Calculated properties

amorphous InGaZnO4, Ga atom (bonded to 4 O; to 5 O without the defect; 3.55 Å from the defect) at an O vacancy holding one H (charge -1; as H on metal; the missing O was bonded to 2 Ga and 1 Zn; nearest metals Zn at 1.6 Å, Ga at 1.8 Å, Ga at 1.9 Å, Zn at 3.2 Å and In at 3.3 Å) by r²SCAN (remark: not checked against measurements; a learned potential made the glass; it may ionize in a larger cell; metals trap two of the electrons, and in HSE06 such forms are almost never as stable as charge +1; without the cell's charged background, about 0.2 eV higher per unit of positive charge; with the core hole its sign may differ) -> ΔEB(Ga 1s, initial state) with respect to the pristine-film Ga average 0.51 eV, initial-state ΔBE(Ga 1s) vs. the same atom without the defect 0.11 eV